DFT results

| Formula | Space group | System | Method | Remark | Result |
|---|---|---|---|---|---|
| Hf2TiO6 | I4/mmm | - | DFT-PBEsol | - | calculated band gap 1.46 eV |
| Ga5AlAs6 | C222 | - | DFT-PBE | - | longest distance from Al to its first shell of neighbours 2.484 Å |
| Be3HgS2Te2 | R3m | - | vdW-DF-cx | - | hole mass (harmonic mean over directions) 0.327 m_e |
| TiNbWN3 | Pm | - | DFT (LDA) | doubtful: it includes the strain energy of another functional's geometry | formation energy -1.70 eV/atom |
| Ru7Rh3 | No. 187 | - | DFT-PBEsol | - | volume 13.4 Å³/atom |
| Mn2Cu3Ni3 | No. 115 | - | MACE-MPA-0 (machine-learned potential) | - | elastic constant C44 103.5 GPa; Poisson's ratio (Hill average) 0.297; longitudinal speed of sound in a polycrystal 5.480 km/s; transverse speed of sound in a polycrystal 2.943 km/s; elastic Debye temperature 426.6 K |
| CsRbPtI6 | No. 216 | (111)-plane biaxial strain: -2.4% | DFT (r2SCAN) | - | lattice constant a 11.34 Å; density 5.351 g/cm³; mean distance to the nearest neighbour 2.975 Å; shortest distance from Pt to its first shell of neighbours 2.693 Å; longest distance from Pt to its first shell of neighbours 2.693 Å; strain normal to the (111) plane 1.377 % |
| ordered GeS0.5Se0.5 | - | 2D sheet, both in-plane lattice constants changed by +1% | PET-MAD-S 1.6 (machine-learned potential) | doubtful: it relaxed to a cell whose proportions differ from the given one's by over 8%; without LO-TO splitting | highest zone-center phonon 336 cm-1 |